Computed values

Formula	Symmetry	Functional	N(E) within ~0.4 eV of EF [states/eV per atom]
Cu2Ge	P4/nmm, tetragonal	BEEF-vdW	0.326